* adsorbate-free Ta (110) facet, surface Ta atom (bonded to H and 10 Ta; level with the adsorbate-free surface's top heavy atom) beside reacted SiMe2(NMe2)2 (split into C4H12NSi (on Ta), C2H5N (on Ta) and H (on Ta)), adsorbed at a surface density of 0.81 × 10¹⁴ per cm²: r2SCAN on r2SCAN+rVV10 geometries (remark: other products may be lower) Bader effective charge of tantalum in the ground state 0.06 e, Bader charge of Ta with the core hole (hole charge included) -0.64 e